First-principles data

According to binary-encounter-Bethe (BEB) theory on Hartree-Fock orbitals with an ωB97M-V threshold, gaseous SeCl(OSiMe3) (name: chloro(trimethylsiloxo)selenium) (remark: not checked against measurements) has a total cross section for ionization by electron impact at 10 eV of 0.302 Å², a total cross section for ionization by electron impact at 12 eV of 0.778 Å², a total cross section for ionization by electron impact at 15 eV of 2.38 Å², a total cross section for ionization by electron impact at 20 eV of 6.86 Å², a total cross section for ionization by electron impact at 30 eV of 13.2 Å² and a total cross section for ionization by electron impact at 50 eV of 18.5 Å².
At the r2SCAN ΔSCF on r2SCAN+rVV10 geometries level, a C atom (in C6H18AlN3; bonded to 3 H and N; C-N 1.49 Å; one of 2 alike) of reacted Al(NMe2)3 (inserted into a surface Ge-Si bond) on (2×1)-reconstructed Si0.5Ge0.5(100) with each dimer atom capped by a single H (coverage 0.82 × 10¹⁴ cm⁻²) (remark: not checked against measurements; one random arrangement of the alloy; other products may be lower) shows a C 1s core-level shift (CLS) with respect to carbon bonded to 3 H and one N in the free tris(dimethylamido)aluminium molecule of -0.43 eV, an initial-state part of the C 1s shift (relative to C bonded to 3 H and N in gaseous Al(NMe2)3) of 1.30 eV and a final-state (screening) part of the C 1s shift (relative to C bonded to 3 H and N in gaseous Al(NMe2)3) of -1.73 eV.
At the r2SCAN level, Mg on In's site next to P on In's site in zinc-blende InP (F-43m) (charge +1, Cs symmetry, local vibrational mode: the 10th highest of 12 found about its light atoms, in a phonon gap) (remark: further local modes may be missing) shows a mode kinetic energy fraction on the defect Mg of 0.27, a fraction of the mode's kinetic energy on one P atom 2.23 Å from the defect P atom of 0.10, a squared amplitude of the normalized mass-weighted eigenvector on a P atom 2.55 Å from the defect Mg of 0.05, a mode KE fraction on one P at 2.50 Å from defect Mg (higher of 2 values) of 0.04, a squared amplitude of the normalised mass-weighted eigenvector on a nearby In atom (highest value among 3 such atoms) of 0.04 and a fraction of the mode's kinetic energy on a nearby In atom (2nd largest contribution among 3 such atoms) of 0.03.
At the HSE06 level, an oxygen vacancy (V_O) in the vicinity of the β-Ga2O3(-201)/amorphous Al2O3 interface (within a-Al2O3, 1.4 Å beyond interface 1, first shell of 3 Al) (remark: one site in one model; a lower structure may be missing; this method missed its lab check) shows an effective correlation energy U_eff at charge state +1 of -0.67 eV.